Simulation summary

tin copper oxide (SnCuO2), 2D sheet, +1.5% uniaxial strain in its plane, at right angles to a shortest lattice vector; DFT (PBEsol); energy relative to the unstrained cell 0.522 meV/atom; uniaxial stress, positive in tension 0.460 N/m
Sc-Ir-Co compound Sc4Ir7Co (C2/m), +1.6% uniaxial strain along [001]; r2SCAN meta-GGA (remark: doubtful: it includes the strain energy of another functional's geometry); energy relative to the unstrained cell 1.119 meV/atom
Hf2Ti2S4TeSe3, sheet, +1.5% uniaxial strain along a shortest lattice vector, other dimensions held; r2SCAN meta-GGA; energy relative to the unstrained cell 1.712 meV/atom; uniaxial stress, positive in tension 1.056 N/m
Co-Fe compound CoFe2 (Fmmm), -2% biaxial strain in the (001) plane; MACE-MPA-0 (machine-learned potential); energy relative to the unstrained cell 12.21 meV/atom; mean in-plane stress, positive in tension -8.620 GPa
In2GaAlSb4 (Pmm2), -1% biaxial strain in the (001) plane; DFT (PBEsol); energy relative to the unstrained cell 1.493 meV/atom; mean in-plane stress, positive in tension -0.730 GPa
hafnium niobium oxide (HfNbO4) (Pmmn), +1.5% biaxial strain in the (001) plane, other dimensions held; DFT (PBE) (remark: doubtful); energy relative to the unstrained cell 8.843 meV/atom
Mn-Co-Ni compound Mn2CoNi (Pmmm), -1.5% biaxial strain in the (001) plane; DFT (PBEsol) (remark: doubtful); energy relative to the unstrained cell 7.056 meV/atom
Si2CGe (I-42d), -1.5% biaxial strain in the (100) plane; PET-OMat-S (machine-learned potential); energy relative to the unstrained cell 5.265 meV/atom; mean in-plane stress, positive in tension -3.775 GPa
magnesium iron oxide (MgFeO3) (R-3), +2% biaxial strain in the (0001) plane, other dimensions held; SevenNet-l3i5 (machine-learned potential); energy relative to the unstrained cell 8.000 meV/atom; mean in-plane stress, positive in tension 6.024 GPa
hexagonal Gd2O3 (P-3m1), +1% biaxial strain in the (0001) plane, other dimensions held; SevenNet-l3i5 (machine-learned potential); energy relative to the unstrained cell 3.156 meV/atom; mean in-plane stress, positive in tension 3.391 GPa
Ag-Al compound AgAl (P-6m2), +2% biaxial strain in the (0001) plane, other dimensions held; SevenNet-0 (machine-learned potential); energy relative to the unstrained cell 7.149 meV/atom; mean in-plane stress, positive in tension 3.206 GPa
yttrium scandium tantalum oxide (YScTa2O8) (P2), +1.6% uniaxial strain along [010], other dimensions held; MACE-MPA-0 (machine-learned potential); energy relative to the unstrained cell 1.938 meV/atom; uniaxial stress, positive in tension 3.082 GPa
titanium cobalt nickel silicide (Ti2CoNiSi2) (Amm2), +3% biaxial strain in the (010) plane; MACE-MPA-0 (machine-learned potential); energy relative to the unstrained cell 18.41 meV/atom; mean in-plane stress, positive in tension 7.261 GPa
bismuth telluride (BiTe) (R-3m), +2.25% biaxial strain in the (0001) plane, other dimensions held; DFT (PBEsol) (remark: doubtful); energy relative to the unstrained cell 12.68 meV/atom
Pb3S2Se (I4/mmm), +0.5% biaxial strain in the (001) plane; DFT (PBEsol); energy relative to the unstrained cell 0.586 meV/atom; mean in-plane stress, positive in tension 0.753 GPa
lithium antimonide (Li3Sb) (Fm-3m), -2.4% biaxial strain in the (111) plane; MACE-MPA-0 (machine-learned potential); energy relative to the unstrained cell 6.501 meV/atom; mean in-plane stress, positive in tension -2.575 GPa
GeSi2O6 (C2), +0.5% biaxial strain in the (100) plane; rigid-ion Morse (force field); energy relative to the unstrained cell 0.137 meV/atom; mean in-plane stress, positive in tension 0.339 GPa
MoSi7C8 (R3m), -0.5% uniaxial strain along [0001]; MACE-MPA-0 (machine-learned potential); energy relative to the unstrained cell 0.360 meV/atom; uniaxial stress, positive in tension -2.137 GPa
HfSSe (P3m1), -1.5% biaxial strain in the (0001) plane; rev-vdW-DF2; energy relative to the unstrained cell 5.227 meV/atom; mean in-plane stress, positive in tension -2.432 GPa
L12 Pd3Sn, +0.5% uniaxial strain along [111]; DFT (PBE); energy relative to the unstrained cell 0.230 meV/atom; uniaxial stress, positive in tension 0.876 GPa
zinc-blende SiGe (F-43m), -0.5% biaxial strain in the (001) plane; DFT (PBE); energy relative to the unstrained cell 0.498 meV/atom; mean in-plane stress, positive in tension -0.730 GPa
HfTaC2 (Pm), +3% shear strain between [001] and [010]; PET-MAD-S 1.6 (machine-learned potential); energy relative to the unstrained cell 6.449 meV/atom; shear stress 5.957 GPa
InGa6AlN8 (Pm), +0.5% biaxial strain in the (010) plane; r2SCAN meta-GGA; energy relative to the unstrained cell 0.715 meV/atom; mean in-plane stress, positive in tension 1.925 GPa
LaZnPO (P4/nmm), -0.5% biaxial strain in the (100) plane; PET-OMAD-S (machine-learned potential); energy relative to the unstrained cell 0.345 meV/atom; mean in-plane stress, positive in tension -0.632 GPa